diamond cubic Si (space group Fd-3m), Pd on Si's site next to interstitial H, net spin 1 μB at charge 0 and 0 μB at charge -1
functional: HISS
remark: the spin is unsure; a lower electronic state was found; one vibration describes it poorly; other motions may carry the capture; such barriers missed their lab check, and real ones can be far lower
Marcus barrier for conduction-band electron capture by the 0 charge state: 0.04 eV

reaction Ru(acac)* + H* → Ru* + Hacac* on Ru(10-15), Hacac: acetylacetone (enol), acac: acetylacetonate
functional: optB88-vdW//rev-vdW-DF2
remark: the same calculation in rev-vdW-DF2 missed its lab check; the saddle is only one stage's, and another may be higher; DFT didn't follow the whole path
activation energy relative to the separately adsorbed reactants: 1.73 eV

gas-phase reaction MoCpEt(CO)3 → MoCpH(CO)3 + C2H4
functional: ωB97M(2)//PBE0-D3(BJ)
remark: not checked against measurements
H_TS − H_reactants at 298 K, single step: 205.7 kJ/mol

gaseous SnCl2Br, name: bromodichlorotin
functional: ωB97M-V//ωB97X-D3(BJ)
Cl 3p weight in the hole orbital created by vertical ionization: 27 %
Sn 5s weight in the hole orbital created by vertical ionization: 27 %
Sn 5p weight in the hole orbital created by vertical ionization: 24 %
Br 4p weight in the hole orbital created by vertical ionization: 18 %
RMS radius of the orbital vacated by vertical ionization: 2.1 Å

low-density amorphous structure of InGaZnO4 at 4.75 grams per cubic centimetre, In atom (with a share of the trapped electrons; neighbours O at 2.03, 2.11 and 2.18 Å; nearest metal In at 2.72 Å; 3.72 Å from the defect) at interstitial H (charge -1; as a hydroxyl; nearest metals Zn at 2.6 Å, Zn at 2.6 Å, In at 2.7 Å, Ga at 2.8 Å and Ga at 3.1 Å)
functional: LAK on r²SCAN geometries
remark: such values missed their lab check, which had only other elements; a learned potential made the glass; metals trap two of the electrons, and in HSE06 such forms are almost never as stable as charge +1
¹¹⁵In quadrupole coupling C_Q (eQV_zz/h): -335 MHz
EFG tensor asymmetry: 0.21

gas-phase dissociative attachment (e + IrF(NH2) → NH2 + IrF⁻)
functional: PBE0-D3(BJ)//ωB97X-D3(BJ)
remark: not checked against measurements; a ground state's spin is unsure
minimum energy thermochemically required for the reaction at 0 K: 2.00 eV

cyclo[CH(SiH)CHCHCHCH]* → cyclo[CH(Si)CHCHCHCH]* + H* on Co/Si-terminated CoSi(100)
functional: RPBE//rev-vdW-DF2
remark: the top lies below the separated reactants or products
activation barrier relative to the adsorbed reactant: 0.19 eV

Ir(CH2CHCH2)3(ads) → Ir(CH2CHCH2)2(CH2CCH2)(ads) + H(ads) on the Ir(211) surface
functional: optB88-vdW//rev-vdW-DF2
remark: this method puts whole depositions too far uphill
energy of reaction with all species adsorbed separately: -0.81 eV

hydroxyl-covered monoclinic HfO2(-111) with OH densities of 2.3 nm⁻² (terminal) and 2.3 nm⁻² (bridging), C atom (in C5HF6O2; bonded to H and 2 C) of reacted hexafluoroacetylacetone (enol) (split into C5HF6O2 (on Hf) and H (on O)), coverage 0.76 per nm²
functional: r²SCAN+rVV10
remark: other products may be lower
carbon–hydrogen bond length: 1.08 Å
shortest C-C bond distance: 1.39 Å
maximum C–C bond length: 1.40 Å
vertical offset Δz from the highest non-H atom of the pre-adsorption surface: 2.3 Å

4H-SiC, indium incorporated on the silicon sublattice, on the hexagonal site of Si, net spin 1 μB at charge 0 and 0 μB at charge -1
functional: HSE06
remark: such barriers missed their lab check, and real ones can be far lower
Marcus barrier for hole capture in charge state -1: 0.01 eV

cluster of 5 Co atoms on TiN(111) where the next N layer is replaced in full by NH
functional: r²SCAN+rVV10
remark: an idealized termination; this method missed its lab check; reactions weren't searched for, so a lower one may exist
ΔE (surface-bond-breaking vs lowest-energy intact configuration): -1.38 eV

zincblende SiGe, germanium vacancy defect, an ordered alloy, charge -2, spin 1, about D2d symmetry, nucleus: Si with 4 Ge at 2.40 to 2.41 Å, 4.19 Å from the atom with the most spin, mean of 8 alike
functional: DD-PBE0 on HSE06 geometries
remark: a lower, rearranged state exists; the state is in doubt; the isotropic part lacks core polarization
²⁹Si isotropic hf coupling (A_xx + A_yy + A_zz)/3: -5.75 MHz
anisotropic ²⁹Si hyperfine constant b (A∥ = a + 2b): -1.19 MHz